Simulation summary

With r2SCAN, we obtain for W3Nb (Fm-3m) a Bader partial charge averaged over Nb sites of 0.80 e and a Bader partial charge averaged over W sites of -0.27 e.